First-principles data

1. Ta<sub>2</sub>NbMo<sub>8</sub> (C2/m): r2SCAN meta-GGA resistivity times mean free path along worst axis 10.4 ×10⁻¹⁶ Ω m²